formula & system & functional & remark & integrated absorption intensity A gained per cell, as for one IR line of equal height [km/mol] \\
\hline
a-SiO$_{2}$ terminated by OH at an areal density of 4.1 nm⁻² & gain peak (mostly the wag of CH2 bonded to C and Si) in the infrared difference spectrum (after less before, reacting groups only, field normal to the surface, 20 cm-1 line width) of the step O-H* + Si(nPr)Cl3 → O-Si(nPr)Cl2* + HCl, cell area 1.5 nm² & r²SCAN+rVV10 & not checked against measurements; one small patch, and a learned potential made the glass; the product may have lower forms & 12 \\
otherwise H-passivated Si(001)-(2×1) surface & gain peak (mostly the symmetric stretch of H bonded to B and Si) in the infrared difference spectrum (after less before, reacting groups only, field normal to the surface, 20 cm-1 line width) of the step B2H6(g) → BH3* + BH3(g) (at the two atoms of one dimer (bare Si and bare Ge)), cell area 2.4 nm² & r²SCAN+rVV10 & not checked against measurements; this method's intensities are noisy on Si and Ge, and weak ones by twofold or more; the product may have lower forms & 9.8 \\
hydroxylated (0001) surface of α-Al$_{2}$O$_{3}$ at a bridging OH coverage of 15.3 nm⁻² & gain peak (mostly the O-H stretch of hydrogen-bonded OH bonded to two Al) in the infrared difference spectrum (after less before, reacting groups only, field normal to the surface, 20 cm-1 line width) of the step O-MoF5* + H2O → O-MoF4(OH)* + HF (earlier: MoF6 binds at O-H and loses F as HF), cell area 1.4 nm² & r²SCAN+rVV10 & not checked against measurements; the product may have lower forms & 120 \\